Within LDA, the (010) orthorhombic In2GaAsSb2 surface in Imm2 (13.3 Å thick layer) (remark: doubtful: it includes the strain energy of another functional's geometry) is found to have a surface formation energy of 0.55 J/m².

Within GGA-PBE, the (10-10) trigonal Ca2PbF6 surface in P-3m1 (13.9 Å thick layer) is found to have a surface formation energy of 0.51 J/m².